Calculated properties

Crystal	Functional	Remark	Result
gas-phase silylation reaction InCl3 + Si2Cl6 → In(SiCl3)Cl2 + SiCl4	ωB97M-V//ωB97X-D3(BJ)	not checked against measurements	heat of reaction ΔH at 298 K -25.9 kJ/mol; ΔrG(100 °C, 1 bar) -28.7 kJ/mol; ΔrG(200 °C, 1 bar) -29.7 kJ/mol; ΔrG(300 °C, 1 bar) -30.7 kJ/mol; ΔrG(400 °C, 1 bar) -31.7 kJ/mol
protolytic elimination of HCl from Ti(CH3)(NH2)Cl2 + NH3 to form Ti(CH3)(NH2)2Cl in the gas phase	PW6B95-D3(BJ)//ωB97X-D3(BJ)	the same calculation in ωB97M-V missed its lab check on transition metals' reaction enthalpies	heat of reaction ΔH at 298 K 86.7 kJ/mol
protolytic elimination of CH4 from SiI(CH3)3 + HI to form SiI2(CH3)2 in the gas phase	PW6B95-D3(BJ)//ωB97X-D3(BJ)	-	heat of reaction ΔH at 298 K -86.7 kJ/mol
O-atom transfer Rh(CH2CHCH2)(CO)2(g) + N2O(g) → RhO(CH2CHCH2)(CO)2(g) + N2(g)	CCSD(T)//ωB97X-D3(BJ)	the same calculation in ωB97M-V missed its lab check on transition metals' reaction enthalpies; a species has a lower, rearranged form	heat of reaction ΔH at 298 K -8.9 kJ/mol
gas-phase abstraction from RhH(PF3)4 by CH3 to form Rh(PF3)4 and CH4	r2SCAN-D4//ωB97X-D3(BJ)	the same calculation in ωB97M-V missed its lab check on transition metals' reaction enthalpies	heat of reaction ΔH at 298 K -105.6 kJ/mol
the gas-phase ligand exchange GaH(C2H5)2 + AlH3 → GaH2(C2H5) + AlH2(C2H5)	PW6B95-D3(BJ)//ωB97X-D3(BJ)	not checked against measurements	heat of reaction ΔH at 298 K -9.3 kJ/mol
protolytic elimination of HF from WH3F3 + H2 to form WH4F2 in the gas phase	PBE0-D3(BJ)//ωB97X-D3(BJ)	the same calculation in ωB97M-V missed its lab check on transition metals' reaction enthalpies	heat of reaction ΔH at 298 K 100.6 kJ/mol
gas-phase addition pathway from OsO4 + HBr to OsO3(OH)Br	ωB97M-V//ωB97X-D3(BJ)	not checked against measurements	heat of reaction ΔH at 298 K 51.8 kJ/mol; ΔrG(100 °C, 1 bar) 98.9 kJ/mol; ΔrG(200 °C, 1 bar) 111.7 kJ/mol; ΔrG(300 °C, 1 bar) 124.5 kJ/mol; ΔrG(400 °C, 1 bar) 137.2 kJ/mol